{"formula": "ordered Cd0.5Hg0.5S0.25Se0.25Te0.5", "sg": "Cmm2", "xc": "revTPSS", "remark": "doubtful: it includes the strain energy of another functional's geometry", "formation energy [eV/atom]": -0.26}
{"formula": "SrAu2GaSn", "sg": "Imm2", "xc": "r2SCAN-L", "formation energy [eV/atom]": -0.53}